Simulation summary

Task: estimate the HISS result for interstitial H near the interface of orthorhombic Hf0.5Zr0.5O2(100) on amorphous SiO2 (2.7 Å into the amorphous SiO2 from interface 2, bonded to 1 O at charge +1, bonded to 1 Si + 1 Zr at charge -1) (remark: one site in one model; a metastable level in HSE06; its depth differs with its charge; the same calculation in HSE06 missed its lab check).
Answer: defect charge transition energy (0/-1) above the valence band edge of orthorhombic Hf0.5Zr0.5O2 3.03 eV